DFT results

rev-vdW-DF2 run on reaction CH3OH* → CH3* + OH* on Ir(111) precovered with 1.9 hfac per nm², 1.61 nm² cell, hfac: hexafluoroacetylacetonate (remark: this method missed its lab check on clean surfaces' barriers; the layer rearranges into a higher form than its reference, and a lower one may exist) finished: reverse barrier referenced to the products adsorbed separately = 1.88 eV
r2SCAN on HSE06 geometries run on alpha-quartz SiO2 (P3221), C on O's site next to interstitial Li, charge 0, spin 1/2, about C1 symmetry finished: total carbon spin population = 0.82 electrons, total lithium spin population = 0.00 electrons, total oxygen spin population = 0.15 electrons, total silicon spin population = 0.04 electrons
PBEsol at r2SCAN's lattice run on MgO, pair made of boron at the magnesium position and gallium at the magnesium position, charge +2, Cs symmetry, local vibrational mode: the 3rd highest of 4, mostly of atoms other than the defect's B (remark: its lab check passed, but had no case like this) finished: harmonic wavenumber = 841 cm^-1
DFT-PBEsol run on strontium and tungsten co-doped ZrO2, monoclinic P21/c polymorph, 3.12% and 3.12% of cation sites respectively, stress-free, one quasi-random Zr30SrWO64 cell (remark: not checked against measurements) finished: energy relative to the polar orthorhombic Pca2_1 phase = -43.6 meV per formula unit
DFT-PBEsol run on Hf0.5Zr0.5O2:Ba (Pca2₁, 3.12% cation-site substitution, 1.56% of O sites vacant for charge balance), clamped to the polar phase's (001) plane at +1% biaxial strain, in its own lowest orientation, one quasi-random Zr16Hf15BaO63 cell (remark: not checked against measurements) finished: pseudocubic lattice parameter, shortest axis = 5.017 Å, intermediate pseudo-cubic cell parameter = 5.088 Å, longest pseudocubic lattice parameter = 5.315 Å
HSE06 ΔSCF on r2SCAN geometries run on ordered Hf0.5Zr0.5O2 (Pc), pair made of aluminum at the hafnium position and tungsten at the hafnium position, polar orthorhombic phase, Hf and Zr in alternate (001) planes, charge +1, atom: Al with 6 O at 1.89 to 2.14 Å, part of the defect (remark: such values missed their lab check, which had only other elements) finished: Al 2p XPS chemical shift vs. Al on the Hf site (q = -1) = 0.08 eV
DFT-HSE06 run on N replacing O, plus added H, near the interface of an amorphous Al2O3 layer on amorphous InGaZnO4, 0.2 Å into the amorphous InGaZnO4 from interface 1 (remark: one site in one model; the passivant doesn't stay bonded at the defect; its depth differs with its charge) finished: total spin magnetisation in charge state +6 = 0.00 μ_B
DFT (LDA) run on monolayer CuInP2Se6 with a CuInP2S6-type structure, at +1% biaxial strain, uniform polarization reversal at fixed lattice (remark: not checked against measurements) finished: switching barrier = 72.83 meV per 10-atom cell
PBEsol ΔSCF on HSE06 geometries run on Al2O3/Si(001), Si atom (bonded to 1 O at 1.81 Å and 2 Si at 2.33 Å; 0.0 Å from the defect's centre; 0.6 Å into the Si from the interface) at a Si dangling bond (backed by two Si and one O) (charge -1; 0.6 Å into the Si from the interface) in a stack (remark: atoms' shifts narrowly missed their lab check; one small model of the interface; the frozen core made Si's shifts 12% too large in test molecules) finished: binding-energy shift of the Si 2p photoemission line from its mean position in the defect-free Si interior = -0.08 eV, initial-state component of the Si 2p binding-energy shift, referenced to the average peak position inside the pristine silicon = -0.34 eV, Si 2p BE shift due to core-hole screening, relative to the mean line inside the Si in the absence of the defect = 0.26 eV
DFT-r2SCAN run on a-InZnO (In:Zn = 1:2), Zn atom (bonded to 4 O; to 5 O without the defect; 3.61 Å from the defect) at an O vacancy holding one H (charge +1; as H on metal; the missing O was bonded to 3 In and 2 Zn; nearest metals Zn at 1.9 Å, In at 2.1 Å, In at 2.5 Å, In at 2.7 Å and Zn at 2.7 Å) (remark: such values missed their lab check; a learned potential made the glass) finished: C_Q(⁶⁷Zn) = -21.7 MHz, EFG asymmetry parameter η = 0.58
ωB97X-D3(BJ) run on gas-phase proton-transfer reaction Ti(OH)2F2 + H2O → Ti(OH)3F + HF finished: molar reaction entropy ΔrS at T = 298 K and p = 1 bar = -20.6 J/(mol K), ZPE correction to ΔH_rxn = -2.7 kJ/mol
DFT-r2SCAN run on TaC (Fm-3m), free-standing 1.12 nm thick (100) film, 5 atomic layers, 300 K, current along [001] (remark: not checked against measurements) finished: ballistic conductance per unit width = 13.8 G₀/nm, conductance per unit cross-section in the ballistic limit = 0.959 ×10¹⁵ S/m², bulk-normalized ballistic conductance per area = 1.02, ratio of electrical conductivity to that of the bulk for a common constant relaxation time = 0.841
RPBE//rev-vdW-DF2 run on reaction Ru(Me-amd)2(CO)2* → Ru(CH3NC(CH3)NCH2)(Me-amd)(CO)2* + H* on Ru(0001) precovered with 13.2 Al per nm², 1.59 nm² cell, Me-amd: N,N'-dimethylacetamidinate (remark: the barrier may be too high, as the path starts above the reactants' lowest state; the surface itself rearranges; the layer rearranges into a higher form than its reference, and a lower one may exist; the search may have missed a lower arrangement of the layer; the clean surface was searched harder than the layer; it binds differently on the clean surface) finished: transition-state energy relative to that on the clean surface, both referenced to the gas phase = 3.10 eV
RPBE run on O diffusion along the Σ7(321)[-111] STGB in fcc Au (remark: the same calculation in r2SCAN missed its lab check) finished: ΔE for moving the solute from its most stable bulk Au site to the segregation site (negative = downhill) = -0.32 eV
DFT-r2SCAN run on a-In–Ga–Zn–O with cation ratio In:Ga:Zn = 3:2:1, O atom (bonded to 2 In and 1 Zn; 3.25 Å from the defect) at interstitial H (charge -1; as a hydroxyl; nearest metals Ga at 2.4 Å, In at 2.8 Å, Zn at 2.9 Å, Zn at 3.0 Å and Ga at 3.6 Å) (remark: such values missed their lab check; a learned potential made the glass; it may ionize in a larger cell; metals trap two of the electrons, and in HSE06 such forms are almost never as stable as charge +1; includes a lasting rearrangement of the glass) finished: ¹⁷O quadrupolar coupling constant C_Q = 5.82 MHz, EFG asymmetry parameter η = 0.14
HSE06 on r2SCAN+rVV10 geometries run on ZrO2 with the monoclinic P21/c crystal structure, clamped to the polar phase's (101) plane at -1% biaxial strain, in its own lowest orientation (remark: not checked against measurements; the monoclinic phase is strongly distorted) finished: E_HOMO − E_HOMO(polar Pca2_1 film), anion-aligned = -0.21 eV, conduction-band-minimum shift from the polar Pca21 film's value, anion-aligned = 0.26 eV